Calculated properties

1. GeSiO4 (space group I-4): DFT-LDA average electron effective mass 0.53 mₑ